{"compound": "orthorhombic Ru2Mn4Nb5Hf", "space_group": "Imm2", "system": "mid pair", "method": "DFT (r2SCAN)", "density of states within about 0.4 eV of the Fermi energy [states/eV per atom]": 0.430, "pair association energy (negative favors association) [eV]": -0.231}
{"compound": "orthorhombic Pd3K2Se4", "space_group": "Fmmm", "method": "DFT (PBEsol)", "cell volume per atom [Å³/atom]": 24.9}
{"compound": "ScAgZn4", "space_group": "P63mc", "method": "DFT (PBEsol)", "density of states within about 0.4 eV of the Fermi energy [states/eV per atom]": 0.511}
{"compound": "SnC7", "space_group": "P-43m", "method": "hybrid DFT (HSE06)", "remark": "doubtful: it includes the strain energy of another functional's geometry", "formation enthalpy [eV per atom]": 1.40}
{"compound": "C15 Ni2Ce", "system": "Mn-for-Ni substitution, 1 out of 16", "method": "DFT (r2SCAN)", "lattice parameter a [Å]": 7.115, "average bond length at the dopant site (6 nearest neighbors) [Å]": 2.578, "volume change per atom [%]": -0.209}
{"compound": "orthorhombic Cd2SeS", "space_group": "Pmc2_1", "method": "hybrid DFT (HSE06)", "calculated band gap [eV]": 1.82}
{"compound": "SrHfO3", "space_group": "Pnma", "system": "K substituting for Sr, 1 in 8", "method": "DFT (r2SCAN)", "lattice parameter a [Å]": 5.803, "cell length b [Å]": 8.183, "cell length c [Å]": 5.787, "average bond length at the dopant site (8 nearest neighbors) [Å]": 2.854, "volume change per atom [%]": 0.636}
{"compound": "orthorhombic ZnCo2Hf2", "space_group": "Immm", "method": "DFT (PBEsol)", "remark": "doubtful: it relaxed to a cell whose proportions differ from the given one's by over 8%", "density of states within about 0.4 eV of the Fermi energy [states/eV per atom]": 0.834}
{"compound": "Pt4SeS3", "space_group": "Pm-3m", "method": "WC", "density of states within about 0.4 eV of the Fermi energy [states/eV per atom]": 0.496}
{"compound": "trigonal Rh6YbP4", "space_group": "P3", "system": "Se-for-P substitution (9-fold site), 1 out of 12", "method": "BEEF-vdW", "remark": "doubtful: it includes the strain energy of another functional's geometry", "energy of substitution [eV]": 2.16}
{"compound": "orthorhombic Nb5Ta7", "space_group": "Cmmm", "system": "Ti-for-Nb substitution (site 3 of 3), 1 out of 10", "method": "DFT (r2SCAN)", "energy of substitution [eV]": 0.17}
{"compound": "Na3Ca3AlP4", "space_group": "P63mc", "system": "Sb substituting for P (4-fold site), 1 in 16", "method": "r2SCAN+rVV10", "energy of substitution [eV]": 0.51}
{"compound": "Rb2Mg3GeP4", "space_group": "C222", "system": "neutral H interstitial, 30-atom cell, from the pure elements", "method": "SCAN", "remark": "doubtful: it includes the strain energy of another functional's geometry", "formation enthalpy [eV]": 0.78}
{"compound": "Ca3VN3", "space_group": "Cmcm", "system": "(001) surface, 5.0 Å film", "method": "DFT (LDA)", "remark": "doubtful: it includes the strain energy of another functional's geometry", "surface formation energy [J m⁻²]": 1.03}
{"compound": "monoclinic TaHfS2Se2", "space_group": "C2/m", "method": "rVV10", "density of states within about 0.4 eV of the Fermi energy [states/eV per atom]": 0.397}
{"compound": "WNi7", "space_group": "P-6m2", "system": "neutral Ni vacancy (site 1 of 3), 24-atom cell", "method": "DFT (r2SCAN)", "remark": "doubtful: the average over energy may be far from the value at the Fermi level itself, and can even change the other way", "density of states within about 0.4 eV of the Fermi energy [states/eV per atom]": 1.179}
{"compound": "NbMo15", "space_group": "Pm-3m", "system": "neutral Nb-on-Mo antisite (site 4 of 4), 32-atom cell", "method": "rMS-RPBEl", "density of states within about 0.4 eV of the Fermi energy [states/eV per atom]": 0.554}
{"compound": "tetragonal Mn5Ta4Ti", "space_group": "P4/mmm", "system": "(110) surface plane, 8.5 Å thick film", "method": "DFT (PBEsol)", "vacuum work function [eV]": 4.73}
{"compound": "monoclinic Hf4SSe3Te4", "space_group": "Pm", "system": "neutral S antisite on the Te site (site 4 of 4), 24-atom cell, chemical potentials of the pure elements", "method": "r2SCAN+D3(BJ)", "formation enthalpy [eV]": -1.22}
{"compound": "rhombohedral Y2CI2", "space_group": "R-3m", "method": "PET-OMAD-S+D3(BJ) (machine-learned potential)", "lowest q = 0 optical phonon frequency ν_opt (minus sign if imaginary) [cm-1]": 62.01}
{"compound": "monoclinic Sn2NiIr7Ge2", "space_group": "Cm", "method": "N12", "remark": "doubtful: it includes the strain energy of another functional's geometry", "energy of mixing ΔE_mix (reference states: Ir7NiGe4 and Ir7NiSn4, both in space group C2/m) [meV atom⁻¹]": 9.157}
{"compound": "1T-PtS2", "system": "Re-for-Pt substitution, 1 out of 9", "method": "r2SCAN-L", "remark": "doubtful: it includes the strain energy of another functional's geometry", "energy of substitution [eV]": 0.69}
{"compound": "L21 AlRu2Nb", "system": "Zn-for-Ru substitution, 1 out of 16", "method": "hybrid DFT (HSE06)", "density of states within about 0.4 eV of the Fermi energy [states/eV per atom]": 0.074}
{"compound": "rhombohedral SnGe11", "space_group": "R3", "system": "neutral Sn vacancy defect, supercell of 48 atoms", "method": "DFT (PBEsol)", "density of states within about 0.4 eV of the Fermi energy [states/eV per atom]": 0.186}